Simulation summary

r²SCAN+rVV10 run on Hg₃SiS₂F₆ in No. 164 finished: electron eff. mass (ab plane) = 0.64 mₑ, m_e* along c = 0.95 mₑ
r2SCAN run on AgNi₂TeO₆ in No. 1 finished: mean Ag spin magnetic moment including the spin polarization it induces = 0.82 μ_B